Computed values

TiWCu (space group P4/nmm), +2.4% biaxial strain in the (110) plane / LDA / density of states N(E) averaged over approximately EF ± 0.2 eV: 0.558 states/eV per atom